At the DFT (r2SCAN) level, a P substitutional on S (next to 4 Zn) in trigonal MgZn₅S₃Te₃ (P3m1) (1/9 substitution) shows a unit-cell edge length a of 4.084 Å, a c lattice constant of 20.32 Å, an average bond length at the dopant site (4 nearest neighbors) of 2.333 Å and a ΔV/V (per-atom volumes) of 0.012 %.

At the DFT (r2SCAN) level, monoclinic K₃NaCu₂As₂ (Pm) shows a unit-cell edge length a of 6.054 Å, a unit cell dimension b of 5.628 Å and a c lattice constant of 6.355 Å.

According to DFT (r2SCAN), tetragonal CuHg₂AlSe₄ (I4̄) has a unit-cell edge length a of 5.918 Å, a c lattice constant of 11.54 Å, a calculated density of 6.634 g/cm3, an average nearest-neighbor distance ⟨dNN⟩ of 2.478 Å and an average distance between Hg and its 4 nearest neighbours of 2.690 Å.

According to DFT (r2SCAN), a F substitutional on O (4-fold site) in monoclinic KLaTi₂O₆ (C2/m) (1/18 substitution) has a unit-cell edge length a of 11.42 Å, a unit cell dimension b of 5.449 Å, a c lattice constant of 5.885 Å, an average bond length at the dopant site (2 nearest neighbors) of 2.172 Å and a ΔV/V (per-atom volumes) of 0.723 %.